Calculated properties

According to r2SCAN, ordered MnAs₀.₂₅P₀.₇₅ (Pm) has a formation energy of -0.49 eV/atom.